Formula  Case  Method  Remark  Energy difference ΔE with respect to H at the surface adsorption site [eV]
subsurface interstitial H under the Al-terminated NiAl(100) surface  the most weakly bound atom of an adsorbed layer of 10.6 H atoms/nm² (7 per cell), with the others left on the surface, most stable site up to 2.15 Å deep  r2SCAN+rVV10 on rescaled rev-vdW-DF2 geometries  the same calculation in rev-vdW-DF2 missed its lab check on pure metals  0.59